compound, symmetry, case, functional, result
CaAuBi, "P6_3/mmc, no. 194", at 2 GPa, r2SCAN, lattice constant a 4.756 Å; lattice constant c 8.026 Å; density 9.419 g/cm³; mean distance to the nearest neighbour 2.964 Å; shortest distance from Ca to its first shell of neighbours 3.401 Å; longest distance from Ca to its first shell of neighbours 3.401 Å
Ba4Pt, "Pm-3m, no. 221", "+1.5% biaxial strain in the (001) plane, other dimensions held", r2SCAN, "density of states within about 0.2 eV of the Fermi level 0.762 states/eV per atom; energy relative to the unstrained cell 3.020 meV/atom; mean in-plane stress, positive in tension 0.591 GPa"
MgPd4Ag4, "I4/mmm, no. 139", -, vdW-DF2, density of states within about 0.2 eV of the Fermi level 0.326 states/eV per atom
IrAuF6, "R-3, no. 148", -, r2SCAN+SOC, "largest spin moment on one atom 0.578 μB; largest orbital moment on one atom, in size 0.201 μB"